Calculated properties

* SnSb in P6/mmm, at 1.5 GPa: LDA (remark: without LO-TO splitting) highest Γ-point phonon frequency 141 cm⁻¹
* HfW in Cmmm: PBE min. optical phonon freq. at Γ (imag. as negative) 86.85 cm⁻¹
* Ga<sub>2</sub>AlPAs<sub>2</sub> in #156, -0.5% (0001) biaxial strain: GFN1-xTB (tight binding) volume per atom 22.6 A^3/atom
* NbWS<sub>3</sub>Te in #156: LDA (remark: doubtful: it includes the strain energy of another functional's geometry) E<sub>f</sub> -0.89 eV per atom